First-principles data

intermetallic SrMgAl4 (space group F-43m) by MACE-MPA-0 (machine-learned potential) -> formation energy from the elements -0.1 eV/atom